{"formula": "intermetallic Au₃CuSn₄", "sg": "C2/m", "xc": "DFT-PBE", "cell parameter a [Å]": 13.31, "cell parameter along the b axis [Å]": 4.385, "cell parameter along the c axis [Å]": 7.549, "ρ [g/cm³]": 10.33, "average nearest-neighbor distance [Å]": 2.763, "∠(a, c) of the conventional cell [deg]": 124.5}